Computed values

Calculations on a substitutional B dopant adjacent to the vacancy (BSi–VSi) in Si (charge 0, spin 1/2, about Cs symmetry, nucleus: Si with 4 Si at 2.34 to 2.38 Å, 5.94 Å from the atom with the most spin, mean of 2 alike) with DD-PBE0 on HSE06 geometries yield a net spin within the atom's Voronoi cell of 0.025 electrons.